Calculated properties

SnSeTe (#156)
functional: PBE+D3(BJ)
enthalpy of formation: -0.22 eV/atom

27R-SiC (R3m)
functional: PET-OMat-S (machine-learned potential)
enthalpy of formation: -0.26 eV/atom
measured: SiC (cubic, beta, F-43m): formation enthalpy = -65.3 kJ/mol, or -0.338 eV/atom (298.15 K)

Mo₂Co (#225)
functional: r2SCAN
remark: doubtful: it includes the strain energy of another functional's geometry
enthalpy of formation: 0.75 eV/atom

Na₂TiCrO₆ (#123)
functional: LAK
remark: doubtful: it includes the strain energy of another functional's geometry
enthalpy of formation: -2.17 eV/atom